rhombohedral zinc indium gallium oxide ZnInGaO4 (R3m, No. 160), Al at the In position (Al(In)), ordered model, neutral, 1e20 defects/cm³; HSE06 (partly with r²SCAN force constants) + T-matrix and Boltzmann transport (remark: the same calculation in r2SCAN missed its lab check; the real, disordered material conducts heat much less well); average phonon-defect relaxation rate 1/τ at 0.5 THz, mass mismatch only: 0.0082 ns⁻¹; average phonon-defect relaxation rate 1/τ at 1 THz, mass mismatch only: 0.12 ns⁻¹; average phonon-defect relaxation rate 1/τ at 1.5 THz, mass mismatch only: 0.61 ns⁻¹; average phonon-defect relaxation rate 1/τ at 2 THz, mass mismatch only: 1.5 ns⁻¹; average phonon-defect relaxation rate 1/τ at 3 THz, mass mismatch only: 11 ns⁻¹; average phonon-defect relaxation rate 1/τ at 4 THz, mass mismatch only: 26 ns⁻¹
indium phosphide InP, I at the P position (I(P)), charge +2, no free-carrier scattering, 1e20 defects/cm³; HSE06 (partly with r²SCAN force constants) + T-matrix and Boltzmann transport (remark: the same calculation in r2SCAN missed its lab check on dopants that give free carriers); average phonon-defect relaxation rate 1/τ at 0.5 THz, mass mismatch only: 0.033 ns⁻¹; average phonon-defect relaxation rate 1/τ at 1 THz, mass mismatch only: 0.83 ns⁻¹; average phonon-defect relaxation rate 1/τ at 1.5 THz, mass mismatch only: 12 ns⁻¹; average phonon-defect relaxation rate 1/τ at 2 THz, mass mismatch only: 21 ns⁻¹; average phonon-defect relaxation rate 1/τ at 3 THz, mass mismatch only: 8.3 ns⁻¹
zinc-blende BN, Al at the B position (Al(B)), neutral, 1e20 defects/cm³; PBEsol (partly with r²SCAN force constants) + T-matrix and Boltzmann transport (remark: the same calculation in r2SCAN missed its lab check); average phonon-defect relaxation rate 1/τ at 3 THz, mass mismatch only: 0.041 ns⁻¹; average phonon-defect relaxation rate 1/τ at 4 THz, mass mismatch only: 0.14 ns⁻¹; average phonon-defect relaxation rate 1/τ at 6 THz, mass mismatch only: 0.90 ns⁻¹; average phonon-defect relaxation rate 1/τ at 8 THz, mass mismatch only: 4.1 ns⁻¹; average phonon-defect relaxation rate 1/τ at 12 THz, mass mismatch only: 61 ns⁻¹; average phonon-defect relaxation rate 1/τ at 16 THz, mass mismatch only: 73 ns⁻¹
beta-Si3N4, Au at the Si position (Au(Si)), charge -3, Au relaxed off the site, no free-carrier scattering, 1e20 defects/cm³; HSE06 (partly with r²SCAN force constants) + T-matrix and Boltzmann transport (remark: the same calculation in r2SCAN missed its lab check on dopants that give free carriers; this method makes the pure crystal's conductivity far too high); average phonon-defect relaxation rate 1/τ at 2 THz, mass mismatch only: 8.0 ns⁻¹; average phonon-defect relaxation rate 1/τ at 3 THz, mass mismatch only: 120 ns⁻¹; average phonon-defect relaxation rate 1/τ at 4 THz, mass mismatch only: 450 ns⁻¹; average phonon-defect relaxation rate 1/τ at 6 THz, mass mismatch only: 140 ns⁻¹; average phonon-defect relaxation rate 1/τ at 8 THz, mass mismatch only: 82 ns⁻¹; average phonon-defect relaxation rate 1/τ at 12 THz, mass mismatch only: 72 ns⁻¹